Calculated properties

Sr4Bi2O [P21/m] | r2SCAN+rVV10 and r2SCAN | polaronic hole mass 0.39 mₑ
Zr5GaSn3 [P6_3/mcm, No. 193], neutral tin vacancy, μ_Sn at the Sn-rich limit | r2SCAN (remark: ends as Ga on Sn's site beside a vacancy of Ga) | formation enthalpy 2.1 eV
PbBi4Te7 [P-3m1], electrons | HSE06+SOC | max. power factor/τ (Seebeck magnitude ≥ 100 μV/K, T = 600 K) 6.3 ×10¹⁰ W/(m K² s)
CrSiF6 [P-1, No. 2] | r2SCAN+SOC | m_L(Cr) with the spin axis along [1 0.46 −0.55] -0.012 Bohr magnetons